Calculated properties

evGW0 gives CaNH in Pnma a calculated energy gap of 4.39 eV.
HSE gives BaY2Se4 in Pnma a calculated energy gap of 2.16 eV.
r²SCAN gives Na2Li4Br3Cl3 in P1 a calculated energy gap of 5.43 eV.
Measurements on ZnIn2Se4 (I-4) find a band gap of 1.82 eV (defect chalcopyrite, 298 K). DD-r²SCANH with spin-orbit coupling gives defect chalcopyrite ZnIn2Se4 a calculated energy gap of 2.13 eV.